{"formula": "Si (110) on AgSbF6 (110)", "xc": "r2SCAN+rVV10", "interface separation energy [J m⁻²]": 1.29, "shortest film–substrate distance [angstrom]": 1.64, "dipole potential step across the interface [eV]": -1.52}
{"formula": "IrO2 (100) on tetragonal ZrO2 (100)", "xc": "r2SCAN+rVV10", "remark": "this method failed a lab check: work of separation", "interface separation energy [J m⁻²]": 2.16}
{"formula": "Pm-3m SrTiO3(110) on Pbam Pb3O4(100)", "xc": "r2SCAN+rVV10", "interface separation energy [J m⁻²]": 1.12, "shortest film–substrate distance [angstrom]": 1.97, "dipole potential step across the interface [eV]": -0.10}
{"formula": "hexagonal NbN (10-10) on Ta2N (11-2-1)", "xc": "r2SCAN+rVV10", "interface separation energy [J m⁻²]": 4.17, "shortest film–substrate distance [angstrom]": 2.01, "contact potential difference Φ(NbN) − Φ(Ta2N) [eV]": 1.14}
{"formula": "AlAs (110) on CdP2 (100)", "xc": "r2SCAN+rVV10", "interface separation energy [J m⁻²]": 0.49, "shortest film–substrate distance [angstrom]": 2.43, "dipole potential step across the interface [eV]": 0.47}
{"formula": "Fm-3m ZrN(100) on P4/mcc NbTe4(110)", "xc": "r2SCAN+rVV10", "interface separation energy [J m⁻²]": 1.02, "shortest film–substrate distance [angstrom]": 2.66, "contact potential difference Φ(ZrN) − Φ(NbTe4) [eV]": -1.79}
{"formula": "Hf5Al3N (10-10) on V3Si (110)", "xc": "r2SCAN+rVV10", "interface separation energy [J m⁻²]": 4.12, "shortest film–substrate distance [angstrom]": 2.49, "contact potential difference Φ(Hf5Al3N) − Φ(V3Si) [eV]": 0.83}
{"formula": "Cmcm CrB(010) on Fm-3m TiN(100)", "xc": "r2SCAN+rVV10", "interface separation energy [J m⁻²]": 5.64, "shortest film–substrate distance [angstrom]": 1.95, "contact potential difference Φ(CrB) − Φ(TiN) [eV]": 1.25}
{"formula": "I41/amd Sn(110) on R-3m GaGeTe(0001)", "xc": "r2SCAN+rVV10", "remark": "this method failed a lab check: work of separation", "interface separation energy [J m⁻²]": 0.29}
{"formula": "Se (10-10) on LiZnN (110)", "xc": "r2SCAN+rVV10", "interface separation energy [J m⁻²]": 0.77, "shortest film–substrate distance [angstrom]": 1.84, "dipole potential step across the interface [eV]": 0.20}
{"formula": "CaGa2As2 (10-14) on YOF (0001)", "xc": "r2SCAN+rVV10", "interface separation energy [J m⁻²]": 0.48, "shortest film–substrate distance [angstrom]": 2.35, "dipole potential step across the interface [eV]": 0.60}
{"formula": "Pt (111)/LaGaO3 (120) (orthorhombic perovskite structure) stack", "xc": "r2SCAN+rVV10", "remark": "this method failed a lab check: a work of adhesion's change between two substrates", "work of interfacial separation per unit area [J m⁻²]": 1.43, "adhesion work (no more than twice the surface energy of the metal) [J m⁻²]": 1.43, "Young–Dupré contact angle [°]": 109}